First-principles data

We ran r2SCAN with HSE06 band edges on the a-HfO₂/CaPt interface (remark: a learned potential made the glass; doubtful) and found that its φBp is 4.60 eV.
We ran r2SCAN+rVV10 on manganese mononitride (F4̄3m, no. 216) and found that its magnetic moment is 0.00 μB/atom.
When the cubic BaS(100)/ferroelectric orthorhombic ZrO₂(100) interface is calculated with r2SCAN+rVV10, the work of separation is 0.857 J m-2, the minimum interfacial distance is 2.46 angstrom and the potential step due to the interface dipole is -1.77 eV.
We ran r2SCAN+rVV10 on the cubic BaZrO₃(100)/cubic SrZrO₃(100) interface and found that its work of separation is 2.76 J m-2, its minimum interfacial distance is 2.06 angstrom and its potential step due to the interface dipole is 0.891 eV.
When Zn0.8125Mg0.1875Se/CdS0.4375Se0.5625 on InP(110) is calculated with HSE06 + spin-orbit coupling, the conduction band offset ΔEc (positive if lower in the first layer) is -0.517 eV, the valence band offset ΔEv (positive if lower in the second layer) is 0.0180 eV, the calculated Eg(first layer) is 2.11 eV and the calculated Eg(second layer) is 1.61 eV.
We ran dielectric-dependent PBE0 on a-Nb₀.₇Ga₀.₃O₂.₂ on top of GaN (remark: a learned potential made the glass) and found that its calculated forbidden gap width of the dielectric is 5.67 eV.
We ran r2SCAN with HSE06 band edges on Rh on a Cd₂SeTe(001) substrate (remark: this method failed a lab check: a barrier's change between two contacts on one III–V crystal; this method failed a lab check: a barrier's change between two nitrides or other such compounds on Si or Ge) and found that its φBn is 0.222 eV and its φBp is 0.874 eV.
We ran r2SCAN+rVV10 on the orthorhombic Cu₃Sn(001)/cubic SrMg(100) interface, fit 2 and found that its work of separation is 1.99 J m-2, its minimum interfacial distance is 2.58 angstrom and its CPD is 1.21 eV.
We ran r2SCAN+rVV10 on Sb(0001) on CaO(001) (rock salt structure) (remark: this method failed a lab check: a work of adhesion's change between two substrates) and found that its work of separation is 0.350 J m-2, its metal–substrate work of adhesion Wa (not exceeding 2σ_metal) is 0.353 J m-2 and its Young–Dupré contact angle is 79.9 deg.
We ran r2SCAN+rVV10 on the cubic SnTe(100)/orthorhombic BaSi₂O₅(100) interface, fit 2 and found that its work of separation is 0.359 J m-2, its minimum interfacial distance is 2.23 angstrom and its potential step due to the interface dipole is 2.25 eV.
We ran r2SCAN+rVV10 on Cmcm ZrSi2(021) on Fm-3m TiC(100) and found that its work of separation is 2.30 J m-2, its minimum interfacial distance is 1.83 angstrom and its CPD is 0.286 eV.
When the CsCl-type PrCd(110)/orthorhombic Ag₂SiO₃(001) interface is calculated with r2SCAN+rVV10 (remark: this method failed a lab check: work of separation), the work of separation is 3.11 J m-2.
We ran r2SCAN+rVV10 on the B2 VTc(111)/GaSe(0001) (P6₃/mmc) interface and found that its minimum interfacial distance is 2.47 angstrom and its potential step due to the interface dipole is -0.192 eV.
When the orthorhombic SrSn(010)/hexagonal MoSe₂(0001) interface is calculated with r2SCAN+rVV10, the minimum interfacial distance is 3.11 angstrom and the potential step due to the interface dipole is -2.38 eV.
We ran r2SCAN+rVV10 on the tetragonal XeF₂(101)/cubic GaAs(100) interface and found that its work of separation is 1.72 J m-2, its minimum interfacial distance is 1.76 angstrom and its potential step due to the interface dipole is 2.53 eV.
When CdZn₇Se₈ (F4̄3m, no. 216) is calculated with an estimate of the branch point (r2SCAN), the EBP − E_VBM is 1.25 eV.
When epsilon-Au₃In is calculated with r2SCAN meta-GGA, the calculated band-gap energy is 0.00 eV.
When the rhombohedral AlF₃(101̄1)/hexagonal WSe₂(0001) interface is calculated with r2SCAN+rVV10, the work of separation is 0.167 J m-2, the minimum interfacial distance is 3.03 angstrom and the potential step due to the interface dipole is 0.143 eV.
We ran r2SCAN+rVV10 on Re(0001) deposited on W-terminated WC(0001) (tungsten carbide type) and found that its work of separation is 5.76 J m-2, its metal–substrate work of adhesion Wa (not exceeding 2σ_metal) is 5.76 J m-2, its Young–Dupré contact angle is 37.1 deg and its interfacial spacing d is 2.31 angstrom.
We ran r2SCAN+rVV10 with HSE06 band edges on cubic RbF(100) on a cubic RbAu(110) substrate and found that its valence band offset ΔEv (positive if lower in the substrate) is -5.03 eV and its conduction band offset ΔEc (positive if lower in the substrate) is 2.53 eV.
We ran r2SCAN+rVV10 on the marcasite-type CuSe₂(010)/monoclinic Hf₂Te(001) interface and found that its work of separation is 1.32 J m-2, its minimum interfacial distance is 2.55 angstrom and its CPD is 1.84 eV.
We ran r2SCAN+rVV10 on the tetragonal SrHBr(001)/hexagonal MoS₂(0001) interface and found that its work of separation is 0.217 J m-2, its minimum interfacial distance is 3.41 angstrom and its potential step due to the interface dipole is 0.0311 eV.
We ran r2SCAN+rVV10 with HSE06 band edges on Ru(0001) deposited on CaCO₃(101̄4) (calcite type) and found that its φBn is 3.61 eV.
We ran HSE06 with r2SCAN's spin-orbit shift on monolayer SrFI stacked on monolayer PdSe₂ and found that its calculated Eg(bottom layer) is 2.25 eV and its calculated Eg(top layer) is 5.42 eV.